{"compound": "Fm-3m KCl(100) on P63mc CdS(11-20)", "method": "r2SCAN+rVV10 with HSE06 band edges", "valence-band edge of the film above that of the substrate [eV]": -1.35, "conduction-band edge of the film above that of the substrate [eV]": 3.06}
{"compound": "WC-type ZrTe(10-10) on a rock-salt MgO(100) substrate", "method": "r2SCAN+rVV10", "shortest distance across the interface [Å]": 3.35, "potential step due to the interface dipole [eV]": 0.283}